Computed values

When orthorhombic Ca₂Ni₄ZnP₃ (#21) is calculated with r2SCAN+SOC, the DOS within ~0.4 eV of EF is 0.513 states/eV per atom. We ran r²SCAN on cubic HfGa₇ (#225) and found that its DOS within ~0.4 eV of EF is 0.442 states/eV per atom. We ran AM05 on Sr substituting for La (10-fold site) in La3Ir2 (R-3) (5.56% Sr) and found that its DOS within ~0.4 eV of EF is 0.740 states/eV per atom. When La2Pt4AlSi3 (C222) is calculated with HSEsol, the DOS within ~0.4 eV of EF is 0.429 states/eV per atom. When tetragonal NbVRh₂In (#107) is calculated with vdW-DF-cx (remark: doubtful: the average over energy may be far from the value at the Fermi level itself, and can even change the other way), the DOS within ~0.4 eV of EF is 0.828 states/eV per atom. We ran GGA-PBEsol on orthorhombic Zr₄Pd₂Bi₃Sb₃ (#42) and found that its DOS within ~0.4 eV of EF is 0.589 states/eV per atom. We ran HISS on Cu substituting for Zr (6-fold site) in hexagonal ZrO (P-62m) (1 in 18) and found that its DOS within ~0.4 eV of EF is 0.183 states/eV per atom. When hexagonal Nb₅BSi₃ (#193) is calculated with GGA-PBEsol, the DOS within ~0.4 eV of EF is 0.453 states/eV per atom. We ran r²SCAN on rhombohedral MnCr₂GeTe₆ (#146) and found that its DOS within ~0.4 eV of EF is 0.327 states/eV per atom, its spin polarization near the Fermi level is 64.04 % and its maximum atom-resolved spin moment is 3.747 μ_B. We ran r²SCAN on hafnium replacing tantalum in tetragonal TaMnPt₂ (#139) (sublattice concentration 1/9) and found that its DOS within ~0.4 eV of EF is 0.538 states/eV per atom, its spin polarization near the Fermi level is -42.54 %, its total magnetic moment per cell is 28.6 μ_B and its maximum atom-resolved spin moment is 3.622 μ_B. We ran r²SCAN on hexagonal Sc₂Mn₃Ge (#194) and found that its DOS within ~0.4 eV of EF is 0.780 states/eV per atom. We ran HSE on orthorhombic CoCuInSb (#31) and found that its DOS within ~0.4 eV of EF is 0.324 states/eV per atom. When scandium replacing tantalum in orthorhombic TaIrSi (#62) (sublattice concentration 1/8) is calculated with r²SCAN, the DOS within ~0.4 eV of EF is 0.352 states/eV per atom. When La2AuSi2 (C2/m) is calculated with r²SCAN, the DOS within ~0.4 eV of EF is 0.629 states/eV per atom. We ran r2SCAN+rVV10 on neutral antisite gallium on the rhodium sublattice in cubic RhCoZnGa (#216) (simulation box of 32 atoms) and found that its DOS within ~0.4 eV of EF is 0.375 states/eV per atom. When zinc replacing gallium in orthorhombic AgCu₂GaS₄ (#31) (sublattice concentration 1/4) is calculated with GGA-PBEsol, the DOS within ~0.4 eV of EF is 0.641 states/eV per atom. We ran GGA-PBEsol on Ru2PtNiSi4 (Amm2) and found that its DOS within ~0.4 eV of EF is 0.489 states/eV per atom. When tetragonal YAlSn₂ (#123) is calculated with AM05, the DOS within ~0.4 eV of EF is 0.468 states/eV per atom. We ran HSE on Pt2Al3 (P-3m1) and found that its DOS within ~0.4 eV of EF is 0.168 states/eV per atom. When orthorhombic Zr₄SiC₂ (#63) is calculated with r²SCAN, the DOS within ~0.4 eV of EF is 0.453 states/eV per atom, the G_VRH is 103.0 GPa, the polycrystalline Young's modulus (Hill) is 256.6 GPa, the Poisson's ratio νH in the Hill approximation is 0.246, the aggregate compressional wave velocity VP is 7.071 km/s and the polycrystalline transverse sound velocity is 4.106 km/s. We ran HSE03 on a neutral copper monovacancy (site 1 of 3) in rhombohedral YZr₂Cu₉ (#166) (simulation box of 36 atoms) and found that its DOS within ~0.4 eV of EF is 0.730 states/eV per atom. We ran GGA-PBEsol on Mn substituting for Ge in Hf3Ge2 (P4/mbm) (1 in 12) and found that its DOS within ~0.4 eV of EF is 0.692 states/eV per atom, its spin polarization near the Fermi level is 1.58 % and its maximum atom-resolved spin moment is 1.263 μ_B. We ran r²SCAN on lead replacing antimony in hexagonal LaNiSb (#194) (sublattice concentration 1/8) and found that its DOS within ~0.4 eV of EF is 0.524 states/eV per atom. When a neutral silicon monovacancy (3-fold site) in trigonal Sc₃Si₅ (#157) (simulation box of 24 atoms) is calculated with HSE, the DOS within ~0.4 eV of EF is 0.295 states/eV per atom.